| Compound | Space group | Case | Method | Remark | Result |
|---|---|---|---|---|---|
| chalcopyrite AlGaP2 | - | biaxially strained by -1.5% in the (001) plane | DFT-r2SCAN | - | out-of-plane strain ε_⊥ for the (001) orientation 1.351 % |
| GeMg4O8Si | #216 | - | DFT-r2SCAN | - | volume 9.7 Å³ per atom |
| HfNi4 | I4/m | - | MACE-MPA-0 (machine-learned potential) | - | lowest q = 0 optical phonon frequency ν_opt (minus sign if imaginary) 111.0 1/cm |
| Al2In2N5Sc | #160 | - | DFT-r2SCAN | - | volume 13.2 Å³ per atom |
| AsAuBa2 | #225 | - | DD-r2SCANH | - | computed lowest direct band-gap energy E_dir 1.291 eV |
| Al6CoIr2Ti3 | #65 | - | HISS | - | density of states N(E) averaged over approximately E_F ± 0.4 eV 0.371 states/eV per atom |
| 1T-vanadium diselenide | #164 | biaxially strained by -1.6% in the (0001) plane | r2SCAN+D3(BJ)+SOC | - | density of states N(E) averaged over approximately E_F ± 0.2 eV 0.526 states/eV per atom; highest spin magnetic moment among all atomic sites 1.291 μ_B; maximum absolute local orbital moment 0.026 μ_B |
| AlPt3Ta | #63 | - | SevenNet-0 (machine-learned potential) | without LO-TO splitting | maximum zone-center phonon frequency (no LO-TO splitting) 260 1/cm |
| Mg2STe4Zn3 | #160 | - | PET-OMat-S (machine-learned potential) | - | volume 29.5 Å³ per atom |
| LiTe2Y | #166 | - | PET-OMAD-S (machine-learned potential) | - | formation energy from the elements -1.32 eV/atom |
| AlCuY | #189 | - | OFR2 | - | volume 18.6 Å³ per atom |
| Cu2O3Sr | #59 | -1.5% [001] uniaxial strain | DFT-PBEsol | - | volume 12.8 Å³ per atom |
| BiCuO2 | #12 | - | DFT-HSE06 | - | volume 17.7 Å³ per atom |
| Ba4SSe3 | Pmmm | - | DFT-r2SCAN | - | formation energy from the elements -2.40 eV/atom |
| C2SiTi | #115 | under 6 GPa | DFT-HSE06 | - | computed lowest direct band-gap energy E_dir 1.533 eV |
| AlGaN4Sc2 | #47 | - | DFT-r2SCAN | - | theoretical density 4.909 g/cc; ⟨d_NN⟩ 2.153 angstrom; a 3.070 angstrom; lattice parameter b 4.350 angstrom; c 6.147 angstrom; mean distance d_avg of the 6 nearest atoms from the Ga site 2.205 angstrom |